First-principles data

With r2SCAN+U, we obtain for triclinic Mo7Si16PO47N (P1, No. 1) (remark: the magnetic order is undecided) a net moment of 0.03 μB per atom. With r2SCAN+rVV10, we obtain for trigonal CsAlW2O8 (P-3m1, No. 164) a net moment of 0.00 μB per atom. With r²SCAN, we obtain for tetragonal Mn3Al3Ge (P4/nmm, No. 129) (remark: the magnetic order is undecided) a net moment of 0.00 μB per atom. Calculations on orthorhombic Bi2MgO5 (Pbca, No. 61) with r²SCAN yield a net moment of 0.00 μB per atom. With r2SCAN+rVV10, we obtain for tetragonal Cs8PdI6 (P4/mmm, No. 123) a net moment of 0.00 μB per atom. With r²SCAN, we obtain for LaBi3O6 (P1) a net moment of 0.00 μB per atom. With r2SCAN+rVV10, we obtain for LiTlMg2Zn4S8 (P-4) a net moment of 0.00 μB per atom. Calculations on orthorhombic SrBi2Se4 (Pnma, No. 62) with r2SCAN+rVV10 yield a net moment of 0.00 μB per atom. Calculations on triclinic ZnInGaSnAs2P2 (P1, No. 1) with r2SCAN+rVV10 yield a net moment of 0.00 μB per atom. With r²SCAN, we obtain for orthorhombic LaY2Ni2CuSi5Se (Pmmn, No. 59) a net moment of 0.00 μB per atom. Calculations on cubic MgVO2 (Fd-3m, No. 227) with r2SCAN+U yield a net moment of 0.00 μB per atom. With r2SCAN+rVV10, we obtain for orthorhombic Ba2SiS4 (Pnma, No. 62) a net moment of 0.00 μB per atom.